First-principles data

Holes in AgCuGa2Te2Se2 [C2, No. 5] was studied in HSE06 with spin–orbit coupling, where its max. power factor/τ (Seebeck magnitude ≥ 100 μV/K, T = 300 K) equals 4.7 ×10¹⁰ W/(m K² s) and its max. power factor/τ (Seebeck magnitude ≥ 100 μV/K, T = 600 K) equals 25 ×10¹⁰ W/(m K² s). Within r2SCAN with spin–orbit coupling, electrons in the conduction band of K3SiF7 [P4/mbm, No. 127] is found to have a highest power factor normalised by the relaxation time at 300 K of 3.1 ×10¹⁰ W/(m K² s), a highest power factor normalised by the relaxation time at 600 K of 8.7 ×10¹⁰ W/(m K² s) and a highest power factor normalised by the relaxation time at 900 K of 16 ×10¹⁰ W/(m K² s).